compound  space group  case  functional  remark  result
(001) Ti₅Ru₆Al surface  Immm  6.4 Å film  r²SCAN+SOC  -  density of states within about 0.2 eV of the Fermi level 0.711 states/eV per atom
palladium diselenide  Pbca  iridium replacing palladium, 1 in 8  PET-MAD-S 1.6 (machine-learned potential)  -  substitution energy 0.07 eV
Zr₃FeCu  C2/m  -  PET-OMat-S (machine-learned potential)  doubtful  energy of formation -0.12 eV per atom
(100) AgIn₂AsSe₂ surface  I-4m2  10.7 Å film  r²SCAN  -  mean distance to the nearest neighbour 2.600 Å; distance between the film's outermost nuclei 9.380 Å; shortest distance between two atoms 2.511 Å
WRh₆Sn  P4/mmm  -  r²SCAN  -  density of states within about 0.4 eV of the Fermi level 0.634 states/eV per atom
(100) Gd₂Pd₂In surface  P4/mbm  3.8 Å film  HSE  doubtful: it includes the strain energy of another functional's geometry  surface energy 1.24 J/m²
MoSi2  Pnma  -  optB86b-vdW  -  density of states within about 0.4 eV of the Fermi level 0.112 states/eV per atom
tantalum disulphide  R-3m  bromine replacing sulfur (site 2 of 2), 1 in 16  HISS  -  density of states within about 0.4 eV of the Fermi level 0.370 states/eV per atom
W₂TiSiC₄  P3m1  -  r²SCAN  doubtful: the average over energy may be far from the value at the Fermi level itself, and can even change the other way  density of states within about 0.4 eV of the Fermi level 0.399 states/eV per atom
(001) AuSn₂ surface  C2/c  10.7 Å film  GGA-PBEsol  doubtful  density of states within about 0.2 eV of the Fermi level 0.512 states/eV per atom
Rh3Zn2Sb  P-3m1  -  r²SCAN  -  volume 14.5 Å³ per atom
(100) HfTi₂Si₂ surface  P4/mbm  10.3 Å film  HSE  -  density of states within about 0.2 eV of the Fermi level 0.606 states/eV per atom